Simulation summary

We ran LAK on r²SCAN geometries on an In atom (bonded to 6 O; 3.80 Å from the defect) at an O vacancy (charge +2; the missing O was bonded to 1 In, 2 Ga and 1 Zn; nearest metals Ga at 2.1 Å, In at 2.2 Å, Ga at 2.3 Å, Zn at 2.4 Å and Ga at 3.6 Å) in amorphous InGaZnO4 (cooled at 270 K/ps) (remark: such values missed their lab check, which had only other elements; a learned potential made the glass) and found that its quadrupole coupling C_Q of ¹¹⁵In is -254 MHz.